Calculated properties

HfZrSbAs [P63mc] by MS2 (remark: doubtful: it includes the strain energy of another functional's geometry) -> ΔE vs. P-6m2 order -0.702 meV per atom
LuScH2Br4 [P-6] by vdW-DF-cx (remark: doubtful: it includes the strain energy of another functional's geometry) -> ΔE vs. P-6m2 order -1.825 meV per atom
Na2AgAuTe2 [Amm2, #38] by HSE06 hybrid DFT (remark: doubtful: it includes the strain energy of another functional's geometry) -> ΔE vs. P-6m2 order 1.605 meV per atom
La2S2HF [Pmma, #51] by r2SCAN meta-GGA -> ΔE vs. P-6m2 order 3.976 meV per atom
Ca2Cu2AsSb [Ama2, #40] by r2SCAN meta-GGA -> ΔE vs. P-6m2 order -10.03 meV per atom
LiSr2AgP2 [Pmma, #51] by r2SCAN meta-GGA -> ΔE vs. P-6m2 order 0.413 meV per atom
Ca2AgAuAs2 [Pmma, #51] by GGA-PBEsol -> ΔE vs. P-6m2 order 3.458 meV per atom